According to r²SCAN, the 99Ru Mössbauer spectrum of BaNiRuO6 in C2 has a Ru isomer shift δ (vs. Ru metal) of 0.49 mm/s, a quadrupole coupling eQV_zz at the Ru site of -1.22 mm/s, a principal component of the electric field gradient at the ruthenium site of -15.8 ×10²¹ V/m² and a Ru quadrupolar asymmetry parameter η_Q of 0.33.
At the r²SCAN level, Ni6ZnGa5 in Cmmm shows a R(450 nm) of 41 %, a R(550 nm) of 39 %, a R(633 nm) of 44 % and a R(650 nm) of 45 %.
According to r²SCAN, Sc4RuGa3 in P4/mmm has a number of electrons in occupied 4p states per Ga atom of 2.4 and an occupied Ga 4p band center relative to the Fermi level of -2.53 eV.
At the r²SCAN level, UCr2Si2 in I4/mmm shows an unscreened Drude plasma frequency ħω_p of 2.02 eV, a minimum principal-axis bare plasma energy ħω_p,min of 1.68 eV, a ħω of the lowest plasmon of 16.98 eV, an absorptance averaged over the solar spectrum in the opaque limit of 49 %, a luminous transmittance of a 10 nm thick film of 22 % and a spectral width of the hyperbolic regime of 0.00 eV.
At the r2SCAN+U level, BaV7O9 in P4/mmm shows a barium 5d density of states at the Fermi energy per eV per barium atom of 0.008, a vanadium 3d density of states at the Fermi energy per eV per vanadium atom of 0.29 and an oxygen 2p density of states at the Fermi energy per eV per oxygen atom of 0.023.
According to r²SCAN, La2NbPt3Ge4 in P-4m2 has a ΔE_f of -0.9 eV per atom.
At the r²SCAN level, BaIn2Ge2 in P-3m1 shows a principal component of the electric field gradient at the barium site of -0.41 ×10²¹ V/m², a Ba quadrupolar asymmetry parameter η_Q of 0.00, a Ba quadrupolar coupling magnitude of 2.31 MHz, a highest ν_NQR(Ba) of 1.16 MHz, a principal component of the electric field gradient at the indium site of 2.66 ×10²¹ V/m² and an In quadrupolar asymmetry parameter η_Q of 0.00.
According to r²SCAN, Cu4AuGa in Pmmn has a Drude plasma frequency of 7.46 eV, a root-mean-square Fermi velocity of 9.54 ×10⁵ m/s, an interconnect figure of merit ρλ of 8.93 ×10⁻¹⁶ Ω m², a lowest free-carrier plasma energy of 7.28 eV, a Drude plasma energy (maximum over directions) of 7.70 eV and a resistivity–mean free path product along the best axis of 8.63 ×10⁻¹⁶ Ω m².